At the r²SCAN level, SrRh4In2Ge4 (space group I-42m) shows a CIELAB lightness L* of 78, a CIELAB a* of 0.00, a CIE 1976 b* coordinate of 0.00 and a C* value in CIELAB color space of 1. At the r²SCAN level, RuPt$_2$Au (space group R-3m, no. 166) shows a CIELAB lightness L* of 89, a CIELAB a* of -1, a CIE 1976 b* coordinate of 3 and a C* value in CIELAB color space of 3.